First-principles data

ωB97X-D3(BJ) gives gaseous Y(SH) (name: (sulfanyl)yttrium) a zero-point energy correction of 0.215 eV.